First-principles data

Within r²SCAN, Ru3RhCo3 (space group R3m) (remark: doubtful) is found to have a volume per atom of 13 Å³ per atom.

A (001) film of RbNaMgO2 (about 9 Å thick (on the ordered crystal's own axes), with K for the outermost Rb) was studied in HSE06, where its calculated smallest direct gap equals 3.012 eV.

AgAlO2 (space group P63/mmc) was studied in PBEsol, where its calculated largest eigenvalue gap in the neighborhood of the Fermi level equals 1.573 eV and its calculated energy of the lowest unoccupied state relative to the highest occupied state equals 1.573 eV. Measurements on AgAlO2 (β, cristobalite type) find a band gap of 2.95 eV.

A (100)-oriented surface of Ca2Ni2Ga3 (space group C2/m) (t_film = 4.5 Å) was studied in SG4 (remark: doubtful: it includes the strain energy of another functional's geometry), where its surface formation energy equals 1.0 J/m^2.

Within SevenNet-l3i5 (machine-learned potential), Ca4Pt4SiGe3 (space group R3) is found to have a volume per atom of 23 Å³ per atom.

Within r²SCAN+rVV10, a (110)-oriented surface of Ni2P2O7 (space group C2/m) (t_film = 14.9 Å) (remark: not the ground state; doubtful: it includes the strain energy of another functional's geometry) is found to have a surface formation energy of 0.8 J/m^2.

ZnMoO4 (space group C2/c) was studied in HISS, where its calculated energy gap equals 4.7 eV. Experiment gives ZnMoO4 (wolframite, P2/c) a band gap of 3.22 eV.

Within PBEsol, Cl substituting for Se in Pb2SeS (space group P4/mmm) (under +0.75% of biaxial strain in the (001) plane, 1 in 8) is found to have a substitution energy of -0.3 eV.